DFT results

| formula | symmetry | functional | atomic volume [Å³ per atom] |
|---|---|---|---|
| Mo4N3 | I4/mmm, No. 139 | PBEsol | 10.8 |
| Na3Al16Ge2 | Cmmm, No. 65 | r²SCAN+rVV10 | 18.2 |